Calculated properties

We ran r2SCAN on In$_{2}$SnO$_{5}$ (Cmcm, #63) and found that its mean Bader basin volume (Sn) is 10.6 Å³, its mean Bader basin volume (In) is 12.6 Å³ and its mean Bader basin volume (O) is 15.4 Å³.
We ran r2SCAN on Zr$_{3}$Mn$_{2}$Ni$_{4}$ (P$\bar{1}$, #2) and found that its mean Bader basin volume (Zr) is 14.6 Å³, its mean Bader basin volume (Mn) is 13.9 Å³ and its mean Bader basin volume (Ni) is 15.1 Å³.